[DFT-r2SCAN] tetragonal MnFeCo₂ in P4/mmm: density of states at the Fermi energy = 0.321 per eV per atom